AlGa<sub>3</sub>N<sub>4</sub> (#6) by hybrid DFT (HSE06) → optical dielectric constant 4.86, real part of the refractive index 2.20, birefringence 0.032, reflectivity below the band gap 0.141, electronic polarisability 12.0 Å³ per formula unit
Ag2ZnI4 (Pmn21) by r²SCAN and r²SCAN+rVV10 → optical dielectric constant 4.50, ionic contribution to the dielectric constant 1.71, real part of the refractive index 2.12, birefringence 0.051, reflectivity below the band gap 0.129, electronic polarisability 31.3 Å³ per formula unit
Sn<sub>2</sub>BF<sub>7</sub> (#62) by r²SCAN and r²SCAN+rVV10 → optical dielectric constant 2.67, ionic contribution to the dielectric constant 10.3, real part of the refractive index 1.63, birefringence 0.027, reflectivity below the band gap 0.058, electronic polarisability 13.0 Å³ per formula unit
ZnNdSbO (#129) by hybrid DFT (HSE06) → optical dielectric constant 9.85, real part of the refractive index 3.14, birefringence 0.492, reflectivity below the band gap 0.267, electronic polarisability 14.8 Å³ per formula unit
AlNiMg<sub>14</sub>O<sub>16</sub> (#47) by r²SCAN+U and HSE06 → optical dielectric constant 3.13, ionic contribution to the dielectric constant 17.1, real part of the refractive index 1.77, birefringence 0.021, reflectivity below the band gap 0.077, electronic polarisability 29.4 Å³ per formula unit
W<sub>2</sub>LuCsO<sub>8</sub> (#13) by DFT (r2SCAN) → optical dielectric constant 3.70, ionic contribution to the dielectric constant 11.8, real part of the refractive index 1.92, birefringence 0.178, reflectivity below the band gap 0.100, electronic polarisability 20.3 Å³ per formula unit
CdGa4As4S (R3m) by DFT (r2SCAN) → optical dielectric constant 10.3, ionic contribution to the dielectric constant 2.56, real part of the refractive index 3.21, birefringence 0.099, reflectivity below the band gap 0.276, electronic polarisability 41.9 Å³ per formula unit
NiSi3P4 (I-42m) by hybrid DFT (HSE06) → optical dielectric constant 13.8, real part of the refractive index 3.71, birefringence 0.106, reflectivity below the band gap 0.331, electronic polarisability 26.8 Å³ per formula unit
Sm<sub>3</sub>SbO<sub>7</sub> (#63) by hybrid DFT (HSE06) → optical dielectric constant 3.86, real part of the refractive index 1.96, birefringence 0.006, reflectivity below the band gap 0.106, electronic polarisability 18.0 Å³ per formula unit
BaBOF<sub>3</sub> (#14) by hybrid DFT (HSE06) → optical dielectric constant 2.36, real part of the refractive index 1.54, birefringence 0.019, reflectivity below the band gap 0.045, electronic polarisability 5.79 Å³ per formula unit
C20H10CoN12 (P-1) by r²SCAN+rVV10 and HSE06 → optical dielectric constant 2.89, ionic contribution to the dielectric constant 0.67, real part of the refractive index 1.70, birefringence 0.254, reflectivity below the band gap 0.067, electronic polarisability 45.4 Å³ per formula unit
InBiO<sub>3</sub> (#161) by DFT (r2SCAN) → optical dielectric constant 5.33, ionic contribution to the dielectric constant 26.1, real part of the refractive index 2.31, birefringence 0.079, reflectivity below the band gap 0.156, electronic polarisability 10.2 Å³ per formula unit
FeInTeO6 (P42nm) by hybrid DFT (HSE06) → optical dielectric constant 4.39, real part of the refractive index 2.10, birefringence 0.105, reflectivity below the band gap 0.125, electronic polarisability 13.2 Å³ per formula unit
BiF<sub>3</sub> (#165) by DFT (r2SCAN) (remark: has imaginary modes) → optical dielectric constant 3.63, real part of the refractive index 1.91, birefringence 0.009, reflectivity below the band gap 0.097, electronic polarisability 5.73 Å³ per formula unit, max. polar LO freq. 428 cm-1; vs experiment: BiF3 (cubic, Fm-3m): refractive index = 1.74 (at 589 nm)
Zn<sub>2</sub>SeS (#115) by DFT (r2SCAN) → optical dielectric constant 5.90, ionic contribution to the dielectric constant 3.12, real part of the refractive index 2.43, birefringence 0.001, reflectivity below the band gap 0.174, electronic polarisability 12.5 Å³ per formula unit
La<sub>2</sub>OSeF<sub>2</sub> (#166) by DFT (r2SCAN) → optical dielectric constant 4.55, ionic contribution to the dielectric constant 11.2, real part of the refractive index 2.13, birefringence 0.039, reflectivity below the band gap 0.131, electronic polarisability 14.4 Å³ per formula unit
UO<sub>2</sub>Br (#63) by hybrid DFT (HSE06) → optical dielectric constant 4.62, real part of the refractive index 2.15, birefringence 0.148, reflectivity below the band gap 0.133, electronic polarisability 10.8 Å³ per formula unit
zinc-blende GaN (F-43m) by DFT (r2SCAN) → optical dielectric constant 5.50, ionic contribution to the dielectric constant 4.44, real part of the refractive index 2.35, birefringence 0.000, reflectivity below the band gap 0.162, electronic polarisability 3.26 Å³ per formula unit; vs experiment: electronic permittivity = 5.35 (zinc blende, single crystal, 300 K), refractive index = 2.3 (sphalerite, 298 K, average between LO phonon and gap (n infinity))
Ba<sub>3</sub>Ge<sub>2</sub>B<sub>6</sub>O<sub>16</sub> (#2) by DFT (r2SCAN) → optical dielectric constant 2.99, ionic contribution to the dielectric constant 6.02, real part of the refractive index 1.73, birefringence 0.044, reflectivity below the band gap 0.071, electronic polarisability 30.6 Å³ per formula unit
La<sub>2</sub>Se<sub>2</sub>S (#36) by r²SCAN and r²SCAN+rVV10 → optical dielectric constant 7.23, ionic contribution to the dielectric constant 10.9, real part of the refractive index 2.69, birefringence 0.099, reflectivity below the band gap 0.210, electronic polarisability 22.5 Å³ per formula unit
wurtz-stannite CdLi<sub>2</sub>GeO<sub>4</sub> by hybrid DFT (HSE06) → optical dielectric constant 3.13, real part of the refractive index 1.77, birefringence 0.068, reflectivity below the band gap 0.077, electronic polarisability 9.20 Å³ per formula unit
LaMoN3 (R3c) by DFT (r2SCAN) → optical dielectric constant 11.8, ionic contribution to the dielectric constant 55.1, real part of the refractive index 3.43, birefringence 0.600, reflectivity below the band gap 0.301, electronic polarisability 12.3 Å³ per formula unit
RhKRb<sub>2</sub>F<sub>6</sub> (#225) by DFT (r2SCAN) (remark: has imaginary modes) → optical dielectric constant 2.25, real part of the refractive index 1.50, birefringence 0.000, reflectivity below the band gap 0.040, electronic polarisability 12.4 Å³ per formula unit, max. polar LO freq. 579 cm-1
BaTa<sub>2</sub>O<sub>11</sub>P<sub>2</sub> (#166) by DFT (r2SCAN) (remark: has imaginary modes) → optical dielectric constant 3.43, real part of the refractive index 1.85, birefringence 0.084, reflectivity below the band gap 0.089, electronic polarisability 25.2 Å³ per formula unit, max. polar LO freq. 1201 cm-1